Computed values

According to r2SCAN with HSE06 band edges, a tin atom occupying a lanthanum lattice site (Sn(La)) in cubic La2O3 (Wyckoff 8a site, 6-fold coordinated by O, mean neighbour distance 2.45 Å) (remark: r2SCAN misplaces the host's 4f levels; the host's gap may be too narrow; this method missed its lab check) has a (−/+) charge transition level above the VBM of 3.27 eV, a (−/+) charge transition level below the CBM of 1.65 eV, a (3−/−) charge transition level above the VBM of 4.52 eV and a (3−/−) charge transition level below the CBM of 0.41 eV.
According to r²SCAN, the chromium-boron pair (Cr(i)–B(Si)) in c-Si (spin state with total moment 4 μB for defect charge +1 and 5 μB for defect charge 0) (remark: one charge would lose its carrier to a band; this method missed its lab check) has a (0/+) charge transition level above the VBM of -0.04 eV and a (0/+) charge transition level below the CBM of 0.81 eV.
According to r²SCAN, an oxygen divacancy (V(O)–V(O)) in m-HfO2 (at O sites with 3 Hf neighbors (average 2.08 Å) and 3 Hf neighbors (average 2.08 Å), spin moment 1 μB in the +3 charge state and 0 μB in the +2 charge state) (remark: the pair isn't bound at some charges; this method missed its lab check) has a (2+/3+) charge transition level above the VBM of 2.53 eV and a (2+/3+) charge transition level below the CBM of 2.05 eV.
According to HSE, NH3 substituting for S in freestanding monolayer 2H-WS2 (remark: the same atoms are lower as another defect; such values missed their lab check) has a (0/+) charge transition level above the VBM of 0.34 eV, a (0/+) charge transition level below the CBM of 2.02 eV, a (+1/0) charge transition level relative to the vacuum level of -5.77 eV, a (−/0) charge transition level above the VBM of 2.05 eV, a (−/0) charge transition level below the CBM of 0.32 eV and a (0/-1) charge transition level relative to the vacuum level of -4.07 eV.
At the HSE level, a technetium atom occupying an aluminum lattice site (Tc(Al)) in α-Al2O3 (ground-state configuration in each charge state) (remark: not checked against measurements) shows a (0/+) charge transition level above the VBM of 3.97 eV, a pressure dependence of the (+1/0) level above EV, d(ET − EV)/dP of 4 meV/GPa and a pressure derivative of the (+1/0) level depth below the conduction-band minimum of 47 meV/GPa.
According to HSE06 + a hydrogenic model with r2SCAN's band mass, a tellurium atom occupying an arsenic lattice site (Te(As)) in Al4Sb3As (P-43m, cubic) (ordered alloy) (remark: spin-orbit coupling matters here, and is left out; this method missed its lab check) has a (0/+) charge transition level above the VBM of 1.40 eV and a (0/+) charge transition level below the CBM of 0.02 eV.
According to HSE, a lithium atom occupying an aluminum lattice site (Li(Al)) in InAlP2 (P-4m2, tetragonal) has a (2−/−) charge transition level above the VBM of 0.49 eV and a (2−/−) charge transition level below the CBM of 1.78 eV.
According to G0W0 from r2SCAN + r2SCAN relaxation energies, a titanium atom occupying a carbon lattice site (Ti(C)) in Si2CN4 (Aea2, orthorhombic) (remark: less sure for a partly filled d or f shell; a charge may not be stable; an unsure finite-size correction; the carriers may be the host's own; the host's gap may be too narrow; not converged with the cell's size; not checked against measurements) has a (4−/3−) charge transition level above the VBM of 6.16 eV.